Computed values

r2SCAN predicts that a neutral La vacancy in La2Pd3Zn6 in P31m (33-atom cell) has an average outward displacement of the defect's nearest neighbors of -0.046 Å and a maximum displacement of a host atom from its unrelaxed position of 0.215 Å.
HSE06 predicts that Co4Pt5Zn in P4/mmm has a calculated bandgap energy of 0.00 eV.
r²SCAN+D3(BJ)-ATM predicts that TaW3S8 in Imm2 has a D(E) averaged from about 0.4 eV below to about 0.4 eV above E_F of 0.222 states/eV per atom.
r²SCAN+rVV10 predicts that a Re atom occupying a Sb lattice site (Re_Sb) (site 1 of 2) in hexagonal GST-147 in P-3m1 (1 in 12) (remark: doubtful) has a substitution energy of 1.88 eV.
HSE06 gives a (101)-oriented surface of YHf4Ru5 in P4/mmm (12.7 Å film) a D(E) averaged from about 0.2 eV below to about 0.2 eV above E_F of 0.232 states/eV per atom.
r2SCAN gives the (010) surface of Zr2ZnAl in Amm2 (6.7 Å film) a mean nearest-neighbour (NN) spacing of 2.675 Å, a slab thickness d between the centres of the outermost atoms of 4.857 Å and a minimum atomic pair distance r_min of 2.539 Å.
HSE12 gives a (11-20)-oriented surface of KGdTe2 in R-3m (8.9 Å film) an E_vac − E_CBM of 2.77 eV.
PBEsol gives the (010) surface of ZrTaW2C4 in P21/m (6.2 Å film) a work function φ of 4.05 eV.
PBEsol gives a Pt atom occupying a Sn lattice site (Pt_Sn) in hexagonal Fe3Sn (1 in 6) (remark: doubtful) a total spin magnetic moment of the cell of 39.01 μB.
PBEsol gives LaPtPdIn in P63mc (remark: without LO-TO splitting) a highest-frequency Γ mode without LO–TO splitting of 167 cm⁻¹.
r2SCAN predicts that a neutral vacancy on the Sc sublattice (V_Sc) (14-fold site) in Sc3PdAg2 in P4/mmm (24-atom cell) has a D(E) averaged from about 0.4 eV below to about 0.4 eV above E_F of 0.816 states/eV per atom.
LDA gives a Ga atom occupying a B lattice site (Ga_B) in hafnium dodecaboride (HfB12) in Fm-3m (8.33% Ga) a D(E) averaged from about 0.4 eV below to about 0.4 eV above E_F of 0.122 states/eV per atom.